formula	case	theory	Hf-Si distance (new bond in the first product) [Å]	Hf-Si Mayer bond order (new bond in the first product)	Hirshfeld charge on the Hf in the first product [e]	Si-C distance (new bond in the second product) [Å]	Si-C Mayer bond order (new bond in the second product)	Hirshfeld charge on the Si in the second product [e]
gas-phase reaction Hf(CH3)2Cp2 + Si(OH)3(Si(OH)3) → Hf(Si(OH)3)(CH3)Cp2 + Si(OH)3(CH3)	second reactant: a molecular model of an oxygen vacancy, which is an Si-Si bond; surface modeled: silica	ωB97X-D3(BJ)	2.69	0.89	0.45	1.85	1.15	0.52